{"compound": "F-43m SiC(110) on R-3c Ba3W2O9(11-23)", "method": "r2SCAN+rVV10", "interface separation energy [J/m²]": 1.58, "shortest interfacial contact distance [Å]": 1.60, "interface dipole [eV]": 1.96}
{"compound": "YOF (0001) (R-3m)/BaO2 (001) (I4/mmm) junction", "method": "r2SCAN+rVV10", "interface separation energy [J/m²]": 0.343, "shortest interfacial contact distance [Å]": 2.55, "interface dipole [eV]": -0.0343}